Calculated properties

* hexagonal La2Fe5Ni12 in P6_3/mmc: r2SCAN largest site-resolved magnetic moment 2.89 Bohr magnetons, magnetisation μ_0M 0.92 T, magnitude of the spin polarisation of the Fermi-level density of states 60 %, FM stabilisation energy against the most favourable competing order 53 meV per magnetic atom
* Co2IO6 in P312: r2SCAN largest site-resolved magnetic moment 2.59 Bohr magnetons, magnetisation μ_0M 0.00 T, FM stabilisation energy against the most favourable competing order -10 meV per magnetic atom
* tetragonal LuTiSi in P4/nmm: r2SCAN largest site-resolved magnetic moment 0.67 Bohr magnetons, magnetisation μ_0M 0.11 T, magnitude of the spin polarisation of the Fermi-level density of states 29 %, FM stabilisation energy against the most favourable competing order 13 meV per magnetic atom
* rhombohedral Ca2EuWO6 in R3: r2SCAN largest site-resolved magnetic moment 6.59 Bohr magnetons, magnetisation μ_0M 0.61 T, FM stabilisation energy against the most favourable competing order 3 meV per magnetic atom